Calculated properties

Ti3TaNb2GeSi2 [Amm2] was studied in DFT-r2SCAN, where its Ta–neighbour distance averaged over the 11 closest atoms equals 2.875 Å.